{"formula": "Ta in place of one Si atom 2.7 Å below the Si-terminated hexagonal MoSi2(10-11) surface", "xc": "rev-vdW-DF2", "remark": "this method missed its lab check on pure metals", "substitution energy (Ta taken from solid Ta, Si returned to solid Si) [eV]": 1.25, "segregation energy (from the like site 4.5 Å deep, negative if this site is favored) [eV]": -0.44}